Computed values

Formula, Symmetry, Theory, Result
TlCoCl3, P63/mmc, r²SCAN+rVV10, density 5.20 g/cm³; E_coh 3.39 eV/atom
Cs4V2O7, C2/m, r2SCAN meta-GGA, magnetic moment 0.0 μB per atom
Mg3SbAs, P63mc, r²SCAN+rVV10, magnetic moment 0.0 μB per atom
LaGdCl6, P-1, HSE06 hybrid DFT, theoretical E_g 5.5 eV
CeTh2O6, P-3m1, r²SCAN+U, density 9.06 g/cm³; energy relative to the most stable decomposition products 7 meV atom⁻¹
Bi2CdO6, P-31m, r²SCAN+rVV10, compression modulus 113 GPa
Bi2Hf2S7, P-3m1, r²SCAN+rVV10, E_f -1.1 eV/atom
rhombohedral bismuth triiodide, -, r²SCAN+rVV10, magnetic moment 0.0 μB per atom
Cs3SbS3, R3c, DFT (PBE), density 3.53 g/cm³; energy relative to the most stable decomposition products 13 meV atom⁻¹; E_coh 2.99 eV/atom
Li6SmRh, P4mm, PBEsol with Hubbard-I f levels, theoretical band gap in the Hubbard-I approximation (zero or set by a 4f level) 0.0 eV
Sc5U3S8, R-3m, r²SCAN+rVV10, average voltage vs. Li down to 0.05 V 0.26 V; Li storage capacity down to 0.05 V 359 mAh/g; volume expansion on discharge to 0.05 V vs. Li metal 80 %
BeCO3, P21/c, r²SCAN+rVV10, magnetic moment 0.0 μB per atom